Calculated properties

r²SCAN predicts that VFeIrAl in F-43m has a real part of the dielectric function at 633 nm of 5.6 and an absorptive part ε2 of the complex permittivity for 633 nm light of 27.
r2SCAN shifted to the HSE06 gap gives RbVO₆S in P2₁2₁2₁, No. 19 a direct-transition absorption onset at α = 1 × 10⁴ cm⁻¹ of 3.18 eV, a calculated offset of the absorption onset above the band gap of 0.03 eV, a direct-transition absorption onset at α = 10 × 10⁴ cm⁻¹ of 3.64 eV, an α at 589 nm (direct transitions only) of 0.00 per μm and an ideal PCE at 0.5 μm absorber thickness (direct transitions only) of 2.7 %.
HSE06 gives ThCe₃K₄S₈ in R3̄m, No. 166 a calculated electronic band gap of 0.00 eV.
r2SCAN+rVV10 gives PdCo₂Cs₂Se₄ in Fmmm, No. 69 a net magnetic moment μ of 0.00 μ_B/atom.
r2SCAN+rVV10 predicts that BaBiS2F in P4/nmm has an effective mass of conduction electrons within the a–b plane of 0.15 m0 and an electron effective mass along c of 38 m0.
r2SCAN+rVV10 predicts that HfLa₃As₄ in Cmmm, No. 65 has a shear modulus of 51.5 GPa, an E-modulus of 128 GPa, a negative ratio of transverse to axial strain of 0.25, a mass density of 7.04 g/cm3, a modulus of hydrostatic compression of 84.7 GPa and a universal anisotropy index A^U of 1.0.
r²SCAN predicts that LaNi2Al2 in P4/nmm has a 5d orbital population per La atom (occupied states) of 2.3, a mean energy of the filled lanthanum 5d states measured from the Fermi level of -2.46 eV, a 4f orbital population per La atom (occupied states) of 0.2, a mean energy of the filled lanthanum 4f states measured from the Fermi level of -1.71 eV, a 3d orbital population per Ni atom (occupied states) of 8.9 and a mean energy of the filled nickel 3d states measured from the Fermi level of -1.93 eV.
r²SCAN gives PdNi₃Sr₂As₄ in P4̄m2, No. 115 an Im ε_inter at ħω = 3 eV of 6.2 and an Im ε_inter at ħω = 5 eV of 7.0.